Relaxed structures from a DFT study of a free-standing (-201) film of 6 cation layers cut from β (C2/m) Ga2O3; indexed on a 12.2 × 3.0 × 5.8 Å cell, 2×1 cell, with 1 × (O replaced by 2 Cl) on each face per 45 Å² cell

They can include metastable forms, forms that only their symmetry keeps from distorting, and reference structures, such as a clean host or a free molecule. Many lattices were held, and may come from another functional. Learned potentials proposed many of the starting structures, and made any amorphous part.

A film (4 Cl, 24 Ga and 34 O atoms), relaxed in r2SCAN+rVV10:
62
Lattice="6.0842 0 0 1.521 7.3714 0 0 0 31.6" pbc="T T F"
Cl 4.592 4.294 7.02
Ga 4.578 4.848 9.061
Cl 6.089 0.971 9.465
O 3.147 5.888 9.617
O 6 5.891 9.629
Ga 1.533 5.182 9.977
O 3.05 0.928 10.159
O 1.515 3.402 10.2
O 4.581 3.43 10.249
Ga 3.06 2.603 11.007
Ga 3.184 7.315 10.978
Ga 5.948 7.305 10.991
Ga 6.078 2.667 11.16
O 1.535 6.358 11.706
O 1.411 1.577 12.119
O 4.671 1.571 12.131
O 4.557 6.572 12.14
O 3.031 4.02 12.402
O 6.103 4.094 12.441
Ga 4.546 4.922 12.92
Ga 1.548 4.942 12.97
Ga 1.511 1.479 13.969
Ga 4.566 1.472 13.983
O 3.038 2.315 14.591
O 6.082 2.326 14.604
O 3.026 7.159 14.708
O 6.092 7.153 14.724
O 1.53 4.793 14.808
O 4.55 4.769 14.794
Ga 3.048 3.82 15.839
Ga 6.074 3.817 15.807
Ga 1.525 6.534 15.793
Ga 4.551 6.532 15.761
O 3.05 5.583 16.806
O 6.07 5.559 16.792
O 1.507 3.199 16.876
O 4.573 3.193 16.891
O 3.04 0.665 17.008
O 6.081 0.655 16.995
Ga 1.512 1.509 17.617
Ga 4.567 1.501 17.63
Ga 6.053 5.412 18.631
Ga 3.055 5.432 18.68
O 1.497 6.26 19.159
O 4.57 6.335 19.198
O 1.407 1.411 19.469
O 4.668 1.405 19.48
O 3.043 3.783 19.46
O 6.065 3.996 19.894
Ga 6.085 0.316 20.441
Ga 3.019 0.379 20.593
Ga 1.652 3.048 20.61
Ga 4.415 3.039 20.621
O 3.03 2.054 21.441
O 3.019 6.923 21.351
O 6.085 6.952 21.4
Ga 6.068 5.172 21.623
O 1.6 4.462 21.972
O 4.453 4.465 21.983
Cl 6.074 2.011 22.135
Ga 3.022 5.505 22.539
Cl 3.008 6.061 24.58
